DFT results

a ZrPt3/β-Ga2O3(001) Schottky contact was studied in r2SCAN meta-GGA, where its interfacial energy per unit area (γ_int) equals 1.44 J m-2.

Ru on Ga2AsSb(001) was studied in r2SCAN meta-GGA, where its interfacial energy per unit area (γ_int) equals 0.90 J m-2.

an Er3Si5/Si(110) Schottky contact, with segregated S was studied in r2SCAN meta-GGA, where its interfacial energy per unit area (γ_int) equals -0.21 J m-2.

Within r2SCAN meta-GGA, a Bi/BP(110) Schottky contact is found to have an interfacial energy per unit area (γ_int) of 1.69 J m-2.